Calculated properties

LC-ωPBE predicts that a near-interface Ge dangling-bond defect backed by one Ge and two Si at SiO2 on relaxed Si0.5Ge0.5(001) (0.5 Å into the Si0.5Ge0.5 from interface 2, total charge 0, reaction: Ge• + HCl → Ge-Cl + H) (remark: one path at one site in one model; a route with other bond changes is lower; the released atom ends up bonded, not free; not checked against measurements) has an ETS relative to neutral DB + HCl(g) of 1.90 eV.
HSE06 predicts that a near-interface Ge dangling bond with two O and one Ge back-bonds at GeO2 on Ge(001) (model 2) (1.1 Å into the amorphous GeO2 from interface 1, total charge 0, reaction: Ge• + HCl → Ge-Cl + H) (remark: one path at one site in one model; the released atom ends up bonded, not free; may include a change elsewhere in the stack; not checked against measurements) has an ETS relative to neutral DB + HCl(g) of 0.75 eV.